First-principles data

Task: estimate the HSE result for a substitutional hafnium impurity (Hf_C) in cubic diamond (carbon) (charge-state-specific ground-state geometry).
Answer: formation enthalpy change ΔH_f of the defect (q = -1, E_F = E_VBM) at -1.5% hydrostatic volumetric strain 728 meV, formation enthalpy change ΔH_f of the defect (q = -1, E_F = E_VBM) at +1.5% hydrostatic volumetric strain -714 meV, formation energy relative to the unstrained crystal at -2% biaxial strain in the (001) plane, most stable orientation, defect charge -1, Fermi energy at the valence band edge 1346 meV, formation energy relative to the unstrained crystal at +2% biaxial strain in the (001) plane, most stable orientation, defect charge -1, Fermi energy at the valence band edge -2104 meV, formation enthalpy change of the defect in charge state -1 with uniaxial loading along [110] to -1% strain, preferred orientation, Fermi energy at the valence-band edge 297 meV and formation enthalpy change of the defect in charge state -1 with uniaxial loading along [110] to +1% strain, preferred orientation, Fermi energy at the valence-band edge -524 meV

Task: estimate the HSE result for gallium-site silver (Ag_Ga) in zinc blende gallium phosphide (charge-state-specific ground-state geometry) (remark: not checked against measurements).
Answer: formation enthalpy change ΔH_f of the defect (q = -1, E_F = E_VBM) at -1.5% hydrostatic volumetric strain 37 meV, formation enthalpy change ΔH_f of the defect (q = -1, E_F = E_VBM) at +1.5% hydrostatic volumetric strain -38 meV, formation energy relative to the unstrained crystal at -2% biaxial strain in the (001) plane, most stable orientation, defect charge -1, Fermi energy at the valence band edge -110 meV, formation energy relative to the unstrained crystal at +2% biaxial strain in the (001) plane, most stable orientation, defect charge -1, Fermi energy at the valence band edge -322 meV, formation enthalpy change of the defect in charge state -1 with uniaxial loading along [110] to -1% strain, preferred orientation, Fermi energy at the valence-band edge -101 meV and formation enthalpy change of the defect in charge state -1 with uniaxial loading along [110] to +1% strain, preferred orientation, Fermi energy at the valence-band edge -75 meV

Task: estimate the HSE result for a defect pair of silicon-site magnesium and carbon-site boron (Mg_Si–B_C) in 4H-silicon carbide [P63mc] (charge-state-specific ground-state geometry) (remark: the pair may not be bound; not checked against measurements).
Answer: formation enthalpy change ΔH_f of the defect (q = -3, E_F = E_VBM) at -1.5% hydrostatic volumetric strain 289 meV, formation enthalpy change ΔH_f of the defect (q = -3, E_F = E_VBM) at +1.5% hydrostatic volumetric strain -287 meV, ΔE_form (-2% biaxial strain, (001) plane, q = -3, E_F at VBM) 560 meV, ΔE_form (+2% biaxial strain, (001) plane, q = -3, E_F at VBM) -1110 meV, formation enthalpy change of the defect in charge state -3 with uniaxial loading along [100] to -1% strain, preferred orientation, Fermi energy at the valence-band edge -45 meV and formation enthalpy change of the defect in charge state -3 with uniaxial loading along [100] to +1% strain, preferred orientation, Fermi energy at the valence-band edge -274 meV

Q: What does HSE give for a defect pair of interstitial oxygen and aluminum-site germanium (O_i–Ge_Al) in alpha-alumina (charge-state-specific ground-state geometry) (remark: not checked against measurements)?
A: The formation enthalpy change ΔH_f of the defect (q = -3, E_F = E_VBM) at -1.5% hydrostatic volumetric strain is 600 meV, the formation enthalpy change ΔH_f of the defect (q = -3, E_F = E_VBM) at +1.5% hydrostatic volumetric strain is -595 meV, the ΔE_form (-2% biaxial strain, (001) plane, q = -3, E_F at VBM) is 1208 meV, the ΔE_form (+2% biaxial strain, (001) plane, q = -3, E_F at VBM) is -1866 meV, the formation enthalpy change of the defect in charge state -3 with uniaxial loading along [100] to -1% strain, preferred orientation, Fermi energy at the valence-band edge is 175 meV and the formation enthalpy change of the defect in charge state -3 with uniaxial loading along [100] to +1% strain, preferred orientation, Fermi energy at the valence-band edge is -372 meV.

Q: What does HSE give for a defect pair of hafnium-site tungsten and hafnium-site silicon (W_Hf–Si_Hf) in monoclinic hafnium oxide [P21/c] (charge-state-specific ground-state geometry) (remark: the supercell may bias an open shell's anisotropy; not checked against measurements)?
A: The formation enthalpy change ΔH_f of the defect (q = +1, E_F = E_VBM) at -1.5% hydrostatic volumetric strain is -109 meV, the formation enthalpy change ΔH_f of the defect (q = +1, E_F = E_VBM) at +1.5% hydrostatic volumetric strain is 95 meV, the ΔE_form (-2% biaxial strain, (001) plane, q = +1, E_F at VBM) is -472 meV, the ΔE_form (+2% biaxial strain, (001) plane, q = +1, E_F at VBM) is 174 meV, the change in defect formation energy at -1% strain under uniaxial stress along [100], charge state +1, Fermi level at the VBM is -26 meV and the change in defect formation energy at +1% strain under uniaxial stress along [100], charge state +1, Fermi level at the VBM is 18 meV.

Q: What does HSE give for interstitial Pt in zinc-blende GaAs [F-43m] (in its lowest form at each charge)?
A: The hydrostatic strain-induced shift in formation energy for charge state q = 0 at ΔV/V = -1.5% is 116 meV, the hydrostatic strain-induced shift in formation energy for charge state q = 0 at ΔV/V = +1.5% is -110 meV, the ΔE_f at -2% biaxial strain in the (001) plane, lowest-energy defect orientation, q = 0 is 173 meV, the ΔE_f at +2% biaxial strain in the (001) plane, lowest-energy defect orientation, q = 0 is -168 meV, the E_form(ε = -1%) − E_form(ε = 0), uniaxial σ ∥ [110], q = 0, lowest-energy orientation is 42 meV and the E_form(ε = +1%) − E_form(ε = 0), uniaxial σ ∥ [110], q = 0, lowest-energy orientation is -47 meV.

Q: What does HSE give for a defect pair of aluminum-site calcium and aluminum-site beryllium (Ca_Al–Be_Al) in w-aluminum nitride (charge-state-specific ground-state geometry) (remark: not checked against measurements)?
A: The formation enthalpy change ΔH_f of the defect (q = -1, E_F = E_VBM) at -1.5% hydrostatic volumetric strain is 143 meV, the formation enthalpy change ΔH_f of the defect (q = -1, E_F = E_VBM) at +1.5% hydrostatic volumetric strain is -147 meV, the ΔE_form (-2% biaxial strain, (001) plane, q = -1, E_F at VBM) is 474 meV, the ΔE_form (+2% biaxial strain, (001) plane, q = -1, E_F at VBM) is -559 meV, the formation enthalpy change of the defect in charge state -1 with uniaxial loading along [100] to -1% strain, preferred orientation, Fermi energy at the valence-band edge is 78 meV and the formation enthalpy change of the defect in charge state -1 with uniaxial loading along [100] to +1% strain, preferred orientation, Fermi energy at the valence-band edge is -116 meV.

Q: What does HSE give for a defect pair of gallium-site magnesium and nitrogen-site arsenic (Mg_Ga–As_N) in wurtzite gallium nitride [P63mc] (charge-state-specific ground-state geometry) (remark: not checked against measurements)?
A: The hydrostatic strain-induced shift in formation energy for charge state q = 0 at ΔV/V = -1.5% is 348 meV, the hydrostatic strain-induced shift in formation energy for charge state q = 0 at ΔV/V = +1.5% is -342 meV, the E_form(ε_biax = -2%) − E_form(ε_biax = 0), (001) plane, q = 0 is 966 meV, the E_form(ε_biax = +2%) − E_form(ε_biax = 0), (001) plane, q = 0 is -932 meV, the ΔE_f (q = 0) at -1% strain under uniaxial stress along [100] is 160 meV and the ΔE_f (q = 0) at +1% strain under uniaxial stress along [100] is -163 meV.